1. niobium metal (space group Im-3m, no. 229), interstitial Si diffusion: DFT (r2SCAN) silicon Bader net charge in the minimum-energy state -1.11 e, magnetic moment of Si in the lowest-energy state 0.0 μB, ΔV_rel (ground state) 21.0 Å^3, d_min(Si-Nb) in the lowest-energy configuration 2.32 Å